Computed values

NiAs, (10-10) film, ~9 Å thick, outermost As replaced by P / GGA-PBEsol / workfunction 5.25 eV
ordered Hf₀.₅Ti₀.₅Si [P2₁/m], (010)-oriented surface, slab thickness = 7.4 Å / PET-MAD-S 1.6 (machine-learned potential) / surface energy 2.03 J m-2
PdSeS [P21/c] / GGA-PBEsol / bulk modulus 40 GPa
ordered Sn₀.₁₂₅Si₀.₃₇₅Ge₀.₅ [P3m1], neutral Si vacancy (next to 4 Si), 32-atom supercell / GGA-PBEsol / electronic density of states near the Fermi level (within about 0.4 eV) 0.176 states/eV per atom